PBEsol+SOC gives MnPtSe4 (manganese platinum selenide) (P-1) a max. atomic spin moment ms of 3.034 μB and a max. abs. orbital moment on a single atom of 0.034 μB. r2SCAN predicts that Sr4O2SBr2 (C2/m) has a lowest optical-branch frequency at the BZ center (negative for an imaginary mode) of 36.62 cm-1, an orientationally averaged electronic relative permittivity εr,∞ of 3.364 and a n∞ (orientational average) of 1.834. PBEsol gives the Mg-Ag-Pd-Zn compound MgAgPdZn (F-43m) a DOS within ~0.2 eV of EF of 0.323 states/eV per atom, an average electron speed at the Fermi level of 11.01 10⁵ m/s, a G_Hill of 28.64 GPa, a Young's modulus E in the Hill approximation of 79.13 GPa, a C11 of 120.3 GPa and a C12 of 106.9 GPa. HSE06 predicts that the Ni-Ag-Cu-In compound Ni2AgCuIn2 (P3m1) has a calculated VBM–CBM gap of 0.00 eV. r2SCAN predicts that Sc3InN4 (scandium indium nitride) (Pmmm) (biaxially strained by -1.2% in the (010) plane) has an average volume per atom of 11.6 A^3/atom. LDA predicts that MgNbGa2 (P4/mmm) (on the lattice of MgZrGa2) has a DOS within ~0.2 eV of EF of 0.568 states/eV per atom and an average electron speed at the Fermi level of 5.181 10⁵ m/s. HLE16 predicts that MgCd5HfO8 (magnesium cadmium hafnium oxide) (Immm) (remark: doubtful) has a hole eff. mass (directional harmonic avg.) of 1.156 mₑ. rigid-ion Morse (force field) predicts that MgZn3O4 (Cmmm) (-0.8% uniaxial strain along [100]) has an average volume per atom of 9.1 A^3/atom.